Calculations on 4H-SiC (space group P6₃mc) in which Cd replaces 2.78% of the C atoms (1.3×10²¹ cm⁻³) (periodic array of neutral dopants, site beside 4 Si (hexagonal), at the undoped r2SCAN lattice, site symmetry 3m, no spin-orbit coupling) with LAK on r2SCAN geometries (remark: not checked against measurements; another form is close in energy, and other methods may prefer it) yield a computed average energy of the lowest minority-spin dopant band in the gap above the VB edge of 1.83 eV, a computed E$_{IB}$,bottom − E$_V$ for the lowest minority-spin impurity band in the gap of 1.69 eV, a computed top of the lowest minority-spin impurity-derived gap band above E$_v$ of 1.88 eV, a lowest in-gap impurity-band occupancy (minority spin) of 100 %, a Cd-projected weight of the lowest spin-minority gap impurity band of 30 % and a lowest minority-spin in-gap IB weight on Cd's neighbors of 30 %.
Calculations on 4H-SiC (space group P6₃mc) in which Zn replaces 2.78% of the Si atoms (1.3×10²¹ cm⁻³) (periodic array of neutral dopants, site beside 4 C (hexagonal), at the undoped r2SCAN lattice, site symmetry 3m, no spin-orbit coupling) with HSE06 on r2SCAN geometries (remark: not checked against measurements; another form is close in energy, and other methods may prefer it; the valence band edge is ill-defined) yield a computed average energy of the lowest minority-spin dopant band in the gap above the VB edge of 0.06 eV, a computed E$_{IB}$,bottom − E$_V$ for the lowest minority-spin impurity band in the gap of -0.07 eV, a computed top of the lowest minority-spin impurity-derived gap band above E$_v$ of 0.52 eV, a lowest in-gap impurity-band occupancy (minority spin) of 98 %, a Zn-projected weight of the lowest spin-minority gap impurity band of 17 % and a lowest minority-spin in-gap IB weight on Zn's neighbors of 39 %.